Calculated properties

the reaction Rh(CH2CHCH2)(CO)2(g) + 6 HCOOH(g) → Rh(s) + 11 CO(g) + 11/2 H2(g) + 3 H2O(g) was studied in optB88-vdW//rev-vdW-DF2 (remark: this method missed its lab check, putting depositions too far uphill), where its reaction energy (electronic) equals 10.07 eV, its thermodynamic driving force as ΔG of reaction at 200 °C, each gas at 1 bar equals 0.13 eV, its thermodynamic driving force as ΔG of reaction at 300 °C, each gas at 1 bar equals -1.59 eV and its thermodynamic driving force as ΔG of reaction at 400 °C, each gas at 1 bar equals -3.31 eV.
Within rev-vdW-DF2, the reaction Co(Me-amd)2(g) + 6 SiH2Cl2(g) → CoSi2(s) + 2 CH3NC(CH3)NCH2(g) + 4 SiHCl3(g) + 5 H2(g) (Me-amd: N,N'-dimethylacetamidinate) (remark: this method missed its lab check, putting depositions too far uphill) is found to have a reaction energy (electronic) of -0.29 eV, a thermodynamic driving force as ΔG of reaction at 200 °C, each gas at 1 bar of -2.66 eV, a thermodynamic driving force as ΔG of reaction at 300 °C, each gas at 1 bar of -3.05 eV and a thermodynamic driving force as ΔG of reaction at 400 °C, each gas at 1 bar of -3.46 eV.